r2SCAN on r2SCAN+rVV10 geometries gives a surface Mo atom (bonded to 10 Mo, and to Ge of the adsorbate; 0.1 Å above the adsorbate-free surface's top heavy atom) beside reacted GeH4 (split into GeH (on Mo) and 3 × H (on Mo)) on clean Mo(110) (θ = 0.89 nm⁻²) (remark: other products may be lower) a Bader charge of Mo (ground state) of 0.09 e and a Bader charge of Mo (with the core hole, counting its charge) of -0.35 e.